| crystal | symmetry | theory | result |
|---|---|---|---|
| Cs2Pt(CN)4 | Imma | r2SCAN shifted to the HSE06 gap | long-wavelength limit of the optical refractive index n_∞ 1.67; high-frequency dielectric constant ε_∞ 2.80; refractive index at 589 nm 1.71; long-wavelength refractive-index anisotropy 0.188; 589 nm birefringence 0.189; Abbe value 27 |
| Ca2CoF6 | P21/c | r2SCAN+U shifted to the HSE06 gap | long-wavelength limit of the optical refractive index n_∞ 1.47; high-frequency dielectric constant ε_∞ 2.16; refractive index at 589 nm 1.48; long-wavelength refractive-index anisotropy 0.018; 589 nm birefringence 0.018; Abbe value 87 |
| C4H10CdN6OS2 | P2/c | r2SCAN+rVV10 shifted to the HSE06 gap | long-wavelength limit of the optical refractive index n_∞ 1.77; high-frequency dielectric constant ε_∞ 3.13; refractive index at 589 nm 1.81; long-wavelength refractive-index anisotropy 0.202; 589 nm birefringence 0.217; Abbe value 29 |
| BeEuH4 | Pnma | r2SCAN shifted to the HSE06 gap | long-wavelength limit of the optical refractive index n_∞ 2.37; high-frequency dielectric constant ε_∞ 5.60; refractive index at 589 nm 3.17; long-wavelength refractive-index anisotropy 0.081; 589 nm birefringence 0.221; direct absorption edge (α = 1 μm⁻¹) 1.88 eV |
| MgCrO5P | C2/c | r2SCAN+U shifted to the HSE06 gap | long-wavelength limit of the optical refractive index n_∞ 1.75; high-frequency dielectric constant ε_∞ 3.07; refractive index at 589 nm 1.78; long-wavelength refractive-index anisotropy 0.137; 589 nm birefringence 0.150; Abbe value 44 |
| C6H12Cl6N8O2P6 | P-1 | r2SCAN+rVV10 shifted to the HSE06 gap | long-wavelength limit of the optical refractive index n_∞ 1.72; high-frequency dielectric constant ε_∞ 2.95; refractive index at 589 nm 1.74; long-wavelength refractive-index anisotropy 0.026; 589 nm birefringence 0.028; Abbe value 52 |
| USr2Tl3Se6 | C2/m | r2SCAN+rVV10 shifted to the HSE06 gap | long-wavelength limit of the optical refractive index n_∞ 2.66; high-frequency dielectric constant ε_∞ 7.08; refractive index at 589 nm 3.14; long-wavelength refractive-index anisotropy 0.139; 589 nm birefringence 0.244; direct absorption edge (α = 1 μm⁻¹) 1.97 eV |
| C15H17NO2 | P-1 | r2SCAN+rVV10 shifted to the HSE06 gap | long-wavelength limit of the optical refractive index n_∞ 1.77; high-frequency dielectric constant ε_∞ 3.13; refractive index at 589 nm 1.82; long-wavelength refractive-index anisotropy 0.243; 589 nm birefringence 0.284; Abbe value 21 |
| NiScF6 | R-3 | r2SCAN+U shifted to the HSE06 gap | long-wavelength limit of the optical refractive index n_∞ 1.59; high-frequency dielectric constant ε_∞ 2.52; refractive index at 589 nm 1.62; long-wavelength refractive-index anisotropy 0.006; 589 nm birefringence 0.008; Abbe value 20 |
| TiS2O8 | C2/m | r2SCAN+rVV10 shifted to the HSE06 gap | long-wavelength limit of the optical refractive index n_∞ 1.82; high-frequency dielectric constant ε_∞ 3.32; refractive index at 589 nm 1.87; long-wavelength refractive-index anisotropy 0.313; 589 nm birefringence 0.353; Abbe value 22 |
| VBa2N3 | Cmcm | r2SCAN shifted to the HSE06 gap | long-wavelength limit of the optical refractive index n_∞ 2.54; high-frequency dielectric constant ε_∞ 6.47; refractive index at 589 nm 2.92; long-wavelength refractive-index anisotropy 0.081; 589 nm birefringence 0.286; direct absorption edge (α = 1 μm⁻¹) 2.16 eV |
| NpBiBa2O6 | C2/m | r2SCAN shifted to the HSE06 gap | long-wavelength limit of the optical refractive index n_∞ 2.16; high-frequency dielectric constant ε_∞ 4.67; refractive index at 589 nm 2.23; long-wavelength refractive-index anisotropy 0.030; 589 nm birefringence 0.035; Abbe value 20 |